Crystal  Case  Theory  Remark  Standard ΔG at 25 °C [kJ/mol]
aqueous conversion of [TiCl2(H2O)4]⁺ (octahedral, doublet) to [TiCl2(H2O)5]⁺ (pentagonal bipyramidal, doublet)  balancing H2O in the liquid state  LC-ωPBE-D3(BJ)/SMD//B3LYP-D4 with no outer waters  not checked against measurements  38.0
the aqueous conversion of [Si(C4H3O6)(OH)3]²⁻ (trigonal bipyramidal, singlet, ligand bound by 1 alcohol O and 1 carboxyl O, protonated at alcohol O) to [Si(C4H3O6)(OH)3]²⁻ (tetrahedral, singlet, ligand bound by 1 alcohol O, protonated at alcohol O)  ligand, in any protonation state: L-tartrate  ωB97M-V/SMD//B3LYP-D4 with no outer waters  not checked against measurements  12.9